Simulation summary

With RPBE, we obtain for the (010) surface plane of Mn2Fe7Si3 (space group No. 2) (remark: on the MnFe side of (010), next to Mn) a dissociative adsorption barrier of gas-phase N2 (RPBE) of 0.24 eV.

Calculations on the (210) surface plane of LuRuAl (space group No. 62) with RPBE (remark: on (210), next to Lu and Ru) yield a dissociative adsorption barrier of gas-phase N2 (RPBE) of 1.00 eV, a RPBE activation energy for N2* dissociation of 1.63 eV and a RPBE energy of the N2 dissociation transition state relative to the gas-phase molecule and clean surface of 1 eV.

With RPBE, we obtain for the (110) surface plane of YNi4Ge (space group No. 66) (remark: on the Y2NiGe side of (110), nearest to Ni) a dissociative adsorption barrier of gas-phase N2 (RPBE) of 0.32 eV, a RPBE activation energy for N2* dissociation of 1.20 eV, a RPBE energy of the N2 dissociation transition state relative to the gas-phase molecule and clean surface of 0.32 eV and a RPBE dissociative adsorption energy of N2 (adjacent fragments) of -0.40 eV.

Calculations on the (210) surface plane of HfCoP (space group No. 62) with RPBE (remark: on (210), next to Co and Hf) yield a dissociative adsorption barrier of gas-phase N2 (RPBE) of 1.97 eV, a RPBE activation energy for N2* dissociation of 2.32 eV and a RPBE energy of the N2 dissociation transition state relative to the gas-phase molecule and clean surface of 1.97 eV.